DFT results

CaB₅O₇F₃ in Cmc2₁, orthorhombic / the study of doping limits (r²SCAN, against HSE06's band edges) / n-type Fermi-level pinning position below the conduction band edge: 2.39 eV / p-type doping limit above the VBM: 1.78 eV / minimum of the electron and hole doping limits: 1.78 eV
SrSe₃ in P-42₁m, tetragonal / the study of doping limits (r²SCAN, against HSE06's band edges) / n-type Fermi-level pinning position below the conduction band edge: 0.694 eV / p-type doping limit above the VBM: 0.00 eV
rhombohedral Sb2Se3 in R-3m / the study of doping limits (r²SCAN+rVV10, against HSE06's band edges) / n-type Fermi-level pinning position below the conduction band edge: 0.06 eV / p-type doping limit above the VBM: -0.47 eV / minimum of the electron and hole doping limits: -0.47 eV
Ti₂Ca₂O₅Cl₂ in I4/mmm, tetragonal / the study of doping limits (r²SCAN+rVV10, against HSE06's band edges) / n-type Fermi-level pinning position below the conduction band edge: -0.19 eV / p-type doping limit above the VBM: 1.25 eV
Bi₄Au₃Dy₃ in I-43d, cubic / the study of doping limits (r²SCAN, against HSE06's band edges) / n-type Fermi-level pinning position below the conduction band edge: -0.15 eV / p-type doping limit above the VBM: -0.18 eV
ordered AgAlTe₀.₅Se₁.₅ in C2, monoclinic / the study of doping limits (r²SCAN+rVV10, against HSE06's band edges) / n-type Fermi-level pinning position below the conduction band edge: 0.91 eV / p-type doping limit above the VBM: 0.08 eV
SnZnAg₂S₄ in I-4, tetragonal / the study of doping limits (r²SCAN+rVV10, against HSE06's band edges) / n-type Fermi-level pinning position below the conduction band edge: 0.27 eV / p-type doping limit above the VBM: 0.20 eV
PbSb2O6-type SrSb2O6 in P-31m / the study of doping limits (r²SCAN, against HSE06's band edges) / n-type Fermi-level pinning position below the conduction band edge: -0.84 eV / p-type doping limit above the VBM: 1.14 eV